Calculated properties

Calculations on the reaction Hf(C2H5)2* + F* + Zn(C2H5)2(g) → Hf(C2H5)3* + ZnF(C2H5)(g) at a top Hf atom (originally bonded to 5 F and 1 O) on amorphous HfO2 with 6.7 F per nm² (1.19 nm² cell) with rev-vdW-DF2//r2SCAN+rVV10 (remark: not checked against measurements; a state may be metastable; one patch of a glass that a learned potential made; the surface is metastable, as it has a lower form) yield a ΔE of ligand uptake of 1.51 eV.

With RPBE//r2SCAN+rVV10, we obtain for the reaction AlI* + F* + HI(g) → AlI2* + HF(g) at a top Al atom (originally bonded to 5 F) on amorphous-state AlF3 (1.39 nm² surface cell) (remark: not checked against measurements; one site of one small amorphous model) a ΔE of ligand uptake of 0.73 eV.

With r2SCAN+rVV10, we obtain for the reaction Y* + PMe3(g) → Y(PMe3)* at a top Y atom (originally bonded to 8 F) on (010) facet of YF3 (1.66 nm² surface cell) (remark: not checked against measurements) a ΔE of ligand uptake of -1.07 eV.

Calculations on the reaction Al(C2H5)* + F* + C2H6(g) → Al(C2H5)2* + HF(g) at a top Al atom (originally bonded to 3 O and 3 F) on fluorinated α-Al2O3(0001) with 15.3 F/nm² (1.37 nm² surface cell) with RPBE//r2SCAN+rVV10 (remark: not checked against measurements) yield a ΔE of ligand uptake of 3.92 eV.

Calculations on the reaction Zr(acac)3* + F* + Sn(acac)2(g) → Zr(acac)4* + SnF(acac)(g) at a top Zr atom (originally bonded to 6 F) on beta-ZrF4 (-111) (1.80 nm² surface cell) with RPBE//r2SCAN+rVV10 (remark: not checked against measurements; a state may be metastable) yield a ΔE of ligand uptake of 1.70 eV.

With rev-vdW-DF2//r2SCAN+rVV10, we obtain for the reaction ZrBr* + F* + SiBr4(g) → ZrBr2* + SiFBr3(g) at a top Zr atom (originally bonded to 6 F) on beta-ZrF4 (100) (1.54 nm² surface cell) (remark: not checked against measurements; a state may be metastable) a ΔE of ligand uptake of -0.05 eV.

Calculations on the reaction Hf* + NH3(g) → Hf(NH3)* at a top Hf atom (originally bonded to 6 F) on amorphous HfF4 (1.39 nm² cell) with r2SCAN+rVV10 (remark: not checked against measurements; one site of one small amorphous model) yield a ΔE of ligand uptake of -1.75 eV.

Calculations on the reaction Zr(HCOO)2* + F* + HCOOH(g) → Zr(HCOO)3* + HF(g) at a top Zr atom (originally bonded to already come out onto the surface, 6.4 Å from its site, and has 6 F) on fluorinated monoclinic ZrO2(-111), with 18.0 F per nm² (in a rebuilt form of the surface, 1.33 nm² cell) with ωB97M-V//r2SCAN+rVV10 (remark: not checked against measurements; includes a rearrangement of the surface; the surface has many rebuilt forms, and lower ones may exist; the surface is metastable, as it has a lower form) yield a ΔE of ligand uptake of -0.03 eV.